formula & space group & case & method & cell volume per atom [Å³/atom] \\
\hline
Mo6Ti & Fmmm, orthorhombic & -1.6% biaxial strain parallel to (010) & PBEsol & 15.1 \\